## Hf<sub>2</sub>TaWSi<sub>2</sub> (space group P-4m2, no. 115)
r2SCAN meta-GGA results
remark: doubtful: the cell and its end members may not have kept one structure
E<sub>mix</sub> (ref. HfTaSi and HfWSi, both P4/nmm): -32.11 meV per atom